Computed values

| formula | symmetry | functional | remark | ΔE_mix vs. Pmmm PbCdSn₂Se₄ and Pmmm PbCdSn₂Te₄ [meV atom⁻¹] |
|---|---|---|---|---|
| Sn₂CdPbTe₃Se | Pmmm, no. 47 | HSE | doubtful: the cell and its end members may not have kept one structure | 12.93 |